First-principles data

| Compound | Symmetry | Functional | Formation energy per atom [eV/atom] |
|---|---|---|---|
| Hf2N2O | Cm | MACE-MPA-0+D3(BJ) (machine-learned potential) | -2.36 |